When Sm4Mn3Sb2O6 in I4/mmm is calculated with r²SCAN (remark: 4f moments left out), the magnetic moment per atom is 0.0 μ_B/atom.

When Li3CoMoO5 in No. 2 is calculated with r2SCAN+U (remark: the magnetic order is undecided), the magnetic moment per atom is 0.0 μ_B/atom.

We ran r2SCAN+rVV10 on Tl2TeO6 in No. 150 and found that its magnetic moment per atom is 0.0 μ_B/atom.

When Hf2GeO6 in Imm2 is calculated with r²SCAN, the magnetic moment per atom is 0.0 μ_B/atom.

When K2Li12S7 in No. 174 is calculated with r²SCAN, the magnetic moment per atom is 0.0 μ_B/atom.

When BaPH in No. 160 is calculated with r²SCAN, the magnetic moment per atom is 0.0 μ_B/atom.

When Sn3TeSe5 in No. 157 is calculated with r2SCAN+rVV10, the magnetic moment per atom is 0.0 μ_B/atom.

When Mg3WO6 in No. 146 is calculated with r2SCAN+rVV10, the magnetic moment per atom is 0.0 μ_B/atom.

When LiBePdBr5 in No. 6 is calculated with r2SCAN+rVV10, the magnetic moment per atom is 0.0 μ_B/atom.

We ran r²SCAN on NbFe2B4 in No. 71 and found that its magnetic moment per atom is 0.0 μ_B/atom.

When MoIr in No. 123 is calculated with r²SCAN, the magnetic moment per atom is 0.0 μ_B/atom.

When Zr3AsSe3 in Pm-3m is calculated with r²SCAN, the magnetic moment per atom is 0.0 μ_B/atom.

We ran r2SCAN+rVV10 on NiAs-type chromium(II) telluride in No. 194 and found that its magnetic moment per atom is 2.0 μ_B/atom. Experiment gives it a saturation moment per atom of 1.2 μB (hexagonal pyrrhotite structure, 0 K).

We ran r²SCAN on PbZr2GeO8 in I-42m and found that its magnetic moment per atom is 0.0 μ_B/atom.

We ran r²SCAN on potassium fluoroselenite (KSeO2F) in No. 7 and found that its magnetic moment per atom is 0.0 μ_B/atom.

When lithium tungsten oxide (Li2WO4) in No. 13 is calculated with r²SCAN, the magnetic moment per atom is 0.0 μ_B/atom.